First-principles data

r²SCAN+rVV10 run on AgIn4SbSe8 (space group R3m, no. 160), at 300 K finished: frequency below which heat is carried in 100 nm grains (50%) = 27 cm-1, frequency below which heat is carried in 100 nm grains (90%) = 91 cm-1
r²SCAN run on barium lanthanum indium oxide Ba3LaInO6 (space group R-3c, no. 167), at 600 K finished: frequency below which heat is carried in 100 nm grains (50%) = 58 cm-1, frequency below which heat is carried in 100 nm grains (90%) = 218 cm-1